Crystal	Symmetry	Case	Method	Remark	Nearest-neighbour distance of As in the bulk, charge state +1 [angstrom]	Lowdin charge of As, bulk defect in charge state +1 [e]
SiC	F-43m, no. 216	As on Si's site at the Si core of the Lomer edge dislocation, Burgers vector 1/2⟨110⟩, line along ⟨110⟩, glide plane (001), core structure: 5/7 ring, one defect per 12.3 Å of line	DFT (r2SCAN)	the crystal between the cell's cores is strongly sheared	1.93	1.17